First-principles data

crystal  system  theory  net potential-energy increase ΔEp after 47.58 fs [eV]  net potential-energy increase ΔEp after 56.26 fs [eV]  net potential-energy increase ΔEp after 67.34 fs [eV]  net potential-energy increase ΔEp after 77.07 fs [eV]  net potential-energy increase ΔEp after 89.36 fs [eV]
initially bare TiN(100), then modified (N replaced by 3 F: 5.6 per nm²)  recoil ejection of F from the surface, kick along the outward normal to the F atom, which has 3 F-Ti bonds to the surface and lies 2.81 Å below the highest atom, 0.71 nm² cell at 0 K, one trajectory after a recoil of 10.77 eV  r²SCAN molecular dynamics  6.69  7.33  8.03  8.19  8.04